Computed values

MgTiRhAl intermetallic in F-43m, No. 216, mobile holes (h⁺) | r²SCAN + SOC (remark: The undoped crystal's own electrons and holes change the coefficient by 10 μV/K or more up to 10¹⁸ per cm³ at 600 K and up to 10¹⁹ at 900 K, and the second set's often at heavier doping and lower temperature too. Those values hang on the gap, and on giving electrons and holes the same relaxation time. HSE06 gives these bands a gap of 1.11 eV) | S at carrier concentration 1e+18 cm⁻³ and T = 600 K 792 μV/K | S at carrier concentration 1e+19 cm⁻³ and T = 600 K 654 μV/K | S at carrier concentration 1e+20 cm⁻³ and T = 600 K 456 μV/K | S at carrier concentration 1e+21 cm⁻³ and T = 600 K 260 μV/K
NaAlSi3O8 in P-1, holes | r²SCAN + SOC (remark: The holes are so heavy that they may hop rather than move in bands, which the calculation assumes) | S at carrier concentration 1e+18 cm⁻³ and T = 600 K 789 μV/K | S at carrier concentration 1e+19 cm⁻³ and T = 600 K 591 μV/K | S at carrier concentration 1e+20 cm⁻³ and T = 600 K 392 μV/K | S at carrier concentration 1e+21 cm⁻³ and T = 600 K 193 μV/K
strontium calcium bismuth selenide (Sr<sub>2</sub>Ca<sub>2</sub>Bi<sub>2</sub>Se) in I4/mmm, No. 139, mobile holes (h⁺) | r²SCAN + SOC (remark: The undoped crystal's own electrons and holes change the coefficient by 10 μV/K or more up to 10¹⁸ per cm³ at 900 K, and the second set's often at heavier doping and lower temperature too. Those values hang on the gap, and on giving electrons and holes the same relaxation time. r2SCAN usually makes a gap too narrow. HSE06 gives these bands a gap of 0.48 eV) | S at carrier concentration 1e+18 cm⁻³ and T = 600 K 453 μV/K | S at carrier concentration 1e+19 cm⁻³ and T = 600 K 270 μV/K | S at carrier concentration 1e+20 cm⁻³ and T = 600 K 130 μV/K
MgBaAsF in P4/nmm, No. 129, mobile holes (h⁺) | r²SCAN + SOC | S at carrier concentration 1e+18 cm⁻³ and T = 600 K 660 μV/K | S at carrier concentration 1e+19 cm⁻³ and T = 600 K 462 μV/K | S at carrier concentration 1e+20 cm⁻³ and T = 600 K 270 μV/K | S at carrier concentration 1e+21 cm⁻³ and T = 600 K 104 μV/K
anatase (TiO<sub>2</sub>), CB electrons | r²SCAN + SOC | S at carrier concentration 1e+18 cm⁻³ and T = 600 K -577 μV/K | S at carrier concentration 1e+19 cm⁻³ and T = 600 K -380 μV/K | S at carrier concentration 1e+20 cm⁻³ and T = 600 K -192 μV/K | S at carrier concentration 1e+21 cm⁻³ and T = 600 K -61 μV/K
GaSr<sub>2</sub>GeN in P2<sub>1</sub>/m, No. 11, CB electrons | r²SCAN + SOC (remark: The undoped crystal's own electrons and holes change the coefficient by 10 μV/K or more up to 10¹⁸ per cm³ at 300 K, up to 10²⁰ at 600 K and up to 10²⁰ at 900 K, and the second set's often at heavier doping and lower temperature too. Those values, of which some even have their sign reversed, hang on the gap, and on giving electrons and holes the same relaxation time. r2SCAN usually makes a gap too narrow. HSE06 gives these bands a gap of 0.50 eV) | S at carrier concentration 1e+18 cm⁻³ and T = 600 K 111 μV/K | S at carrier concentration 1e+19 cm⁻³ and T = 600 K -46 μV/K | S at carrier concentration 1e+20 cm⁻³ and T = 600 K -215 μV/K | S at carrier concentration 1e+21 cm⁻³ and T = 600 K -71 μV/K
BiTaO4 in I41/a, electrons | HSE06 + SOC | S at carrier concentration 1e+18 cm⁻³ and T = 600 K -810 μV/K | S at carrier concentration 1e+19 cm⁻³ and T = 600 K -611 μV/K | S at carrier concentration 1e+20 cm⁻³ and T = 600 K -413 μV/K | S at carrier concentration 1e+21 cm⁻³ and T = 600 K -217 μV/K
CuInSe2 in P-4m2, electrons | r²SCAN + SOC (remark: The undoped crystal's own electrons and holes change the coefficient by 10 μV/K or more up to 10¹⁸ per cm³ at 300 K, up to 10¹⁹ at 600 K and up to 10¹⁹ at 900 K, and the second set's often at heavier doping and lower temperature too. Those values hang on the gap, and on giving electrons and holes the same relaxation time. r2SCAN usually makes a gap too narrow) | S at carrier concentration 1e+18 cm⁻³ and T = 600 K -70 μV/K | S at carrier concentration 1e+19 cm⁻³ and T = 600 K -89 μV/K
RbTlS<sub>2</sub>O<sub>8</sub> in R32, No. 155, CB electrons | HSE06 + SOC | S at carrier concentration 1e+18 cm⁻³ and T = 600 K -644 μV/K | S at carrier concentration 1e+19 cm⁻³ and T = 600 K -446 μV/K | S at carrier concentration 1e+20 cm⁻³ and T = 600 K -252 μV/K | S at carrier concentration 1e+21 cm⁻³ and T = 600 K -77 μV/K
lanthanum copper zinc phosphide (LaCuZnP<sub>2</sub>) in P3m1, No. 156, mobile holes (h⁺) | r²SCAN + SOC (remark: The undoped crystal's own electrons and holes change the coefficient by 10 μV/K or more up to 10¹⁸ per cm³ at 300 K, up to 10¹⁹ at 600 K and up to 10²⁰ at 900 K, and the second set's often at heavier doping and lower temperature too. Those values, of which some even have their sign reversed, hang on the gap, and on giving electrons and holes the same relaxation time. r2SCAN usually makes a gap too narrow. HSE06 gives these bands a gap of 0.48 eV) | S at carrier concentration 1e+18 cm⁻³ and T = 600 K -13 μV/K | S at carrier concentration 1e+19 cm⁻³ and T = 600 K 189 μV/K | S at carrier concentration 1e+20 cm⁻³ and T = 600 K 183 μV/K | S at carrier concentration 1e+21 cm⁻³ and T = 600 K 80 μV/K
tetragonal Ag2CuTaTe4 in P-42m, conduction-band electrons | r²SCAN + SOC (remark: The undoped crystal's own electrons and holes change the coefficient by 10 μV/K or more up to 10¹⁸ per cm³ at 900 K, and the second set's often at heavier doping and lower temperature too. Those values hang on the gap, and on giving electrons and holes the same relaxation time. r2SCAN usually makes a gap too narrow. HSE06 gives these bands a gap of 1.63 eV) | S at carrier concentration 1e+18 cm⁻³ and T = 600 K -683 μV/K | S at carrier concentration 1e+19 cm⁻³ and T = 600 K -485 μV/K | S at carrier concentration 1e+20 cm⁻³ and T = 600 K -290 μV/K | S at carrier concentration 1e+21 cm⁻³ and T = 600 K -113 μV/K
NaAlP2S6 in Fdd2, electrons | HSE06 + SOC | S at carrier concentration 1e+18 cm⁻³ and T = 600 K -607 μV/K | S at carrier concentration 1e+19 cm⁻³ and T = 600 K -409 μV/K | S at carrier concentration 1e+20 cm⁻³ and T = 600 K -216 μV/K | S at carrier concentration 1e+21 cm⁻³ and T = 600 K -58 μV/K
barium palladium silicide (BaPdSi) in P2<sub>1</sub>3, No. 198, mobile holes (h⁺) | r²SCAN + SOC (remark: The undoped crystal's own electrons and holes change the coefficient by 10 μV/K or more up to 10²¹ per cm³ at 300 K, up to 10²¹ at 600 K and up to 10²¹ at 900 K, and the second set's often at heavier doping and lower temperature too. Those values hang on the overlap, and on giving electrons and holes the same relaxation time. HSE06 gives these bands no gap) | S at carrier concentration 1e+18 cm⁻³ and T = 600 K 16 μV/K | S at carrier concentration 1e+19 cm⁻³ and T = 600 K 16 μV/K | S at carrier concentration 1e+20 cm⁻³ and T = 600 K 17 μV/K | S at carrier concentration 1e+21 cm⁻³ and T = 600 K 19 μV/K
rubidium yttrium sulfide (RbYS<sub>2</sub>) in R-3m, No. 166, CB electrons | r²SCAN + SOC | S at carrier concentration 1e+18 cm⁻³ and T = 600 K -627 μV/K | S at carrier concentration 1e+19 cm⁻³ and T = 600 K -429 μV/K | S at carrier concentration 1e+20 cm⁻³ and T = 600 K -237 μV/K | S at carrier concentration 1e+21 cm⁻³ and T = 600 K -83 μV/K
BiB4O6(OH)3 in P-1, electrons | HSE06 + SOC (remark: The electrons are so heavy that they may hop rather than move in bands, which the calculation assumes) | S at carrier concentration 1e+18 cm⁻³ and T = 600 K -731 μV/K | S at carrier concentration 1e+19 cm⁻³ and T = 600 K -533 μV/K | S at carrier concentration 1e+20 cm⁻³ and T = 600 K -334 μV/K | S at carrier concentration 1e+21 cm⁻³ and T = 600 K -135 μV/K
thallium lead iodide (TlPbI<sub>3</sub>) in Cmcm, No. 63, mobile holes (h⁺) | r²SCAN + SOC | S at carrier concentration 1e+18 cm⁻³ and T = 600 K 653 μV/K | S at carrier concentration 1e+19 cm⁻³ and T = 600 K 456 μV/K | S at carrier concentration 1e+20 cm⁻³ and T = 600 K 265 μV/K | S at carrier concentration 1e+21 cm⁻³ and T = 600 K 97 μV/K
potassium tin sulfide (K<sub>2</sub>Sn<sub>2</sub>S<sub>5</sub>) in C2/c, No. 15, mobile holes (h⁺) | HSE06 + SOC | S at carrier concentration 1e+18 cm⁻³ and T = 600 K 690 μV/K | S at carrier concentration 1e+19 cm⁻³ and T = 600 K 492 μV/K | S at carrier concentration 1e+20 cm⁻³ and T = 600 K 297 μV/K | S at carrier concentration 1e+21 cm⁻³ and T = 600 K 125 μV/K
Ba2ZrTiN4 in P4mm, electrons | r²SCAN + SOC (remark: The undoped crystal's own electrons and holes change the coefficient by 10 μV/K or more up to 10¹⁸ per cm³ at 900 K, and the second set's often at heavier doping and lower temperature too. Those values hang on the gap, and on giving electrons and holes the same relaxation time. r2SCAN usually makes a gap too narrow. HSE06 gives these bands a gap of 1.86 eV) | S at carrier concentration 1e+18 cm⁻³ and T = 600 K -524 μV/K | S at carrier concentration 1e+19 cm⁻³ and T = 600 K -326 μV/K | S at carrier concentration 1e+20 cm⁻³ and T = 600 K -132 μV/K
ErSCl in Pmmn, No. 59, mobile holes (h⁺) | hybrid DFT (HSE06) | S at carrier concentration 1e+18 cm⁻³ and T = 600 K 653 μV/K | S at carrier concentration 1e+19 cm⁻³ and T = 600 K 455 μV/K | S at carrier concentration 1e+20 cm⁻³ and T = 600 K 260 μV/K | S at carrier concentration 1e+21 cm⁻³ and T = 600 K 87 μV/K
strontium copper zinc oxide (Sr<sub>9</sub>Cu<sub>2</sub>Zn<sub>4</sub>O<sub>14</sub>) in C2/m, No. 12, CB electrons | r²SCAN + SOC | S at carrier concentration 1e+18 cm⁻³ and T = 600 K -531 μV/K | S at carrier concentration 1e+19 cm⁻³ and T = 600 K -334 μV/K | S at carrier concentration 1e+20 cm⁻³ and T = 600 K -148 μV/K
barium strontium molybdenum oxide (Ba<sub>3</sub>SrMo<sub>4</sub>O<sub>16</sub>) in P1, No. 1, mobile holes (h⁺) | HSE06 + SOC (remark: The holes are so heavy that they may hop rather than move in bands, which the calculation assumes) | S at carrier concentration 1e+18 cm⁻³ and T = 600 K 810 μV/K | S at carrier concentration 1e+19 cm⁻³ and T = 600 K 612 μV/K | S at carrier concentration 1e+20 cm⁻³ and T = 600 K 414 μV/K | S at carrier concentration 1e+21 cm⁻³ and T = 600 K 216 μV/K
HgNH<sub>2</sub>Cl in Pmma, No. 51, mobile holes (h⁺) | HSE06 + SOC | S at carrier concentration 1e+18 cm⁻³ and T = 600 K 691 μV/K | S at carrier concentration 1e+19 cm⁻³ and T = 600 K 493 μV/K | S at carrier concentration 1e+20 cm⁻³ and T = 600 K 298 μV/K | S at carrier concentration 1e+21 cm⁻³ and T = 600 K 124 μV/K
GaSiS<sub>3</sub> in P-31m, No. 162, CB electrons | HSE06 + SOC | S at carrier concentration 1e+18 cm⁻³ and T = 600 K -633 μV/K | S at carrier concentration 1e+19 cm⁻³ and T = 600 K -435 μV/K | S at carrier concentration 1e+20 cm⁻³ and T = 600 K -242 μV/K | S at carrier concentration 1e+21 cm⁻³ and T = 600 K -86 μV/K
bismuth copper sulfide (Bi<sub>3</sub>CuS<sub>5</sub>) in C2/m, No. 12, mobile holes (h⁺) | r²SCAN + SOC (remark: The undoped crystal's own electrons and holes change the coefficient by 10 μV/K or more up to 10¹⁹ per cm³ at 300 K, up to 10²⁰ at 600 K and up to 10²⁰ at 900 K, and the second set's often at heavier doping and lower temperature too. Those values, of which some even have their sign reversed, hang on the gap, and on giving electrons and holes the same relaxation time. r2SCAN usually makes a gap too narrow. HSE06 gives these bands a gap of 0.38 eV) | S at carrier concentration 1e+18 cm⁻³ and T = 600 K -7 μV/K | S at carrier concentration 1e+19 cm⁻³ and T = 600 K 21 μV/K | S at carrier concentration 1e+20 cm⁻³ and T = 600 K 190 μV/K | S at carrier concentration 1e+21 cm⁻³ and T = 600 K 101 μV/K
InOBr in Pmmn, No. 59, CB electrons | HSE06 + SOC | S at carrier concentration 1e+18 cm⁻³ and T = 600 K -422 μV/K | S at carrier concentration 1e+19 cm⁻³ and T = 600 K -230 μV/K | S at carrier concentration 1e+20 cm⁻³ and T = 600 K -80 μV/K
InSb3S6 in P21/m, holes | HSE06 + SOC | S at carrier concentration 1e+18 cm⁻³ and T = 600 K 687 μV/K | S at carrier concentration 1e+19 cm⁻³ and T = 600 K 489 μV/K | S at carrier concentration 1e+20 cm⁻³ and T = 600 K 291 μV/K | S at carrier concentration 1e+21 cm⁻³ and T = 600 K 107 μV/K
cristobalite-type BAsO<sub>4</sub>, CB electrons | r²SCAN + SOC | S at carrier concentration 1e+18 cm⁻³ and T = 600 K -530 μV/K | S at carrier concentration 1e+19 cm⁻³ and T = 600 K -333 μV/K | S at carrier concentration 1e+20 cm⁻³ and T = 600 K -152 μV/K | S at carrier concentration 1e+21 cm⁻³ and T = 600 K -43 μV/K
BaSi<sub>6</sub>ON<sub>8</sub> in Imm2, No. 44, CB electrons | HSE06 + SOC | S at carrier concentration 1e+18 cm⁻³ and T = 600 K -713 μV/K | S at carrier concentration 1e+19 cm⁻³ and T = 600 K -515 μV/K | S at carrier concentration 1e+20 cm⁻³ and T = 600 K -321 μV/K | S at carrier concentration 1e+21 cm⁻³ and T = 600 K -145 μV/K
RhSbSe in P2<sub>1</sub>3, No. 198, mobile holes (h⁺) | HSE06 + SOC | S at carrier concentration 1e+18 cm⁻³ and T = 600 K 642 μV/K | S at carrier concentration 1e+19 cm⁻³ and T = 600 K 445 μV/K | S at carrier concentration 1e+20 cm⁻³ and T = 600 K 256 μV/K | S at carrier concentration 1e+21 cm⁻³ and T = 600 K 100 μV/K
Ba3Ir(CN)3 in P63/m, holes | HSE06 + SOC | S at carrier concentration 1e+18 cm⁻³ and T = 600 K 734 μV/K | S at carrier concentration 1e+19 cm⁻³ and T = 600 K 536 μV/K | S at carrier concentration 1e+20 cm⁻³ and T = 600 K 337 μV/K | S at carrier concentration 1e+21 cm⁻³ and T = 600 K 134 μV/K
cesium rubidium bismuth fluoride (Cs<sub>2</sub>RbBiF<sub>6</sub>) in Fm-3m, No. 225, mobile holes (h⁺) | r²SCAN + SOC | S at carrier concentration 1e+18 cm⁻³ and T = 600 K 750 μV/K | S at carrier concentration 1e+19 cm⁻³ and T = 600 K 552 μV/K | S at carrier concentration 1e+20 cm⁻³ and T = 600 K 353 μV/K | S at carrier concentration 1e+21 cm⁻³ and T = 600 K 155 μV/K
zirconium iron platinum antimonide (Zr<sub>2</sub>FePtSb<sub>2</sub>) in I-42d, No. 122, mobile holes (h⁺) | HSE06 + SOC | S at carrier concentration 1e+18 cm⁻³ and T = 600 K 761 μV/K | S at carrier concentration 1e+19 cm⁻³ and T = 600 K 562 μV/K | S at carrier concentration 1e+20 cm⁻³ and T = 600 K 365 μV/K | S at carrier concentration 1e+21 cm⁻³ and T = 600 K 178 μV/K